hcp Co (space group P6$_{3}$/mmc), (0001) facet, 17.9 Å thick layer | r2SCAN | density of states within about 0.2 eV of the Fermi level: 0.689 states/eV per atom | spin polarisation near the Fermi level: -63.60 % | largest spin moment on one atom: 1.950 μB | orbital moment of the most magnetic element: 0.082 μB
trigonal Ba$_{2}$In$_{6}$Sn (space group P$\bar{3}$m1), (10$\bar{1}$0) facet, 11.7 Å thick layer | r2SCAN+SOC (remark: doubtful) | density of states within about 0.2 eV of the Fermi level: 0.487 states/eV per atom
RuAl6Si2 (space group P-62m), (10-10) surface, 11.7 Å film | r2SCAN+SOC | density of states within about 0.2 eV of the Fermi level: 0.198 states/eV per atom
monoclinic Mg$_{3}$La$_{4}$Co$_{2}$ (space group P2/m), (110) facet, 13.2 Å thick layer | HSE06 | density of states within about 0.2 eV of the Fermi level: 0.603 states/eV per atom
tetragonal Ta$_{3}$Al$_{2}$ (space group P4/mbm), (100) facet, 10.4 Å thick layer | r2SCAN+SOC | density of states within about 0.2 eV of the Fermi level: 0.648 states/eV per atom
BaYAg2 (space group P4/mmm), (110) surface, 8.0 Å film | LDA | density of states within about 0.2 eV of the Fermi level: 1.003 states/eV per atom
monoclinic ZrTa$_{8}$Nb$_{2}$ (space group C2/m), (001) facet, 14.3 Å thick layer | MVS | density of states within about 0.2 eV of the Fermi level: 1.084 states/eV per atom
CoPtNi2 (space group I4/mmm), (100) surface, 3.6 Å film | HSE06 | density of states within about 0.2 eV of the Fermi level: 0.234 states/eV per atom | spin polarisation near the Fermi level: 17.65 % | largest spin moment on one atom: 2.477 μB
tetragonal Au$_{5}$Cu (space group P4/mmm), (110) facet, 4.0 Å thick layer | HSE06 | density of states within about 0.2 eV of the Fermi level: 0.283 states/eV per atom
Au2Cu8Ge (space group C2/m), (100) surface, 12.6 Å film | r2SCAN | density of states within about 0.2 eV of the Fermi level: 0.332 states/eV per atom
rhombohedral SrCa$_{2}$Mg$_{2}$Ga$_{2}$ (space group R$\bar{3}$m), (11$\bar{2}$0) facet, 12.1 Å thick layer | HSE06 | density of states within about 0.2 eV of the Fermi level: 0.446 states/eV per atom
BaRhGe3 (space group I4mm) | PBEsol | density of states within about 0.2 eV of the Fermi level: 0.383 states/eV per atom